compound & symmetry & functional & formation energy [eV per atom] \\
\hline
Ag4Al3GaSe8 & P1 & DFT (PBEsol) & -0.53 \\